DFT results

Crystal, Symmetry, System, Theory, Result
monoclinic ordered Mg0.2Zn0.8Te, Cm, "neutral V_Zn center (site 3 of 4), 30 atoms per supercell", PBEsol, mean outward shift of the defect site's first shell of neighbours -0.171 Å; largest shift of a host atom 0.181 Å
Hg2SeTe, P3m1, -, LDA, volume 30.9 Å³/atom
orthorhombic BaSc2HfO6, Pmc21, -, MACE-MPA-0 (machine-learned potential), energy of formation -3.43 eV/atom
monoclinic Hf2ZrTiS8, P2/m, "atomically thin sheet, 1 layer thick", vdW-DF-C09, calculated band gap 0.67 eV